Calculated properties

HSE06 hybrid DFT predicts that Ti2FeIr2PdAl2 [P-4m2] has a magnetization M of 0.1 Bohr magnetons per atom.